DFT results

## Ba4MgZn3Ge4 [Imm2, no. 44]
HSEsol results
density of states within about 0.4 eV of the Fermi level: 0.181 states/eV per atom

## LaAg6Al2 [P4/mmm, no. 123], neutral La vacancy, supercell size: 36 atoms
PBEsol results
density of states within about 0.4 eV of the Fermi level: 0.426 states/eV per atom

## Nb3S4 [P6_3/m, no. 176], Zr on the Nb site, site fraction 1/12
GFN1-xTB (tight binding) results
density of states within about 0.4 eV of the Fermi level: 0.878 states/eV per atom

## CoPt3Ni2 [C2/m, no. 12], neutral Co on the Ni site (site 2 of 3), supercell size: 36 atoms
PBEsol results
density of states within about 0.4 eV of the Fermi level: 1.296 states/eV per atom
spin polarisation near the Fermi level: -38.61 %
net spin moment of the cell: 27.61 μB
largest spin moment on one atom: 1.960 μB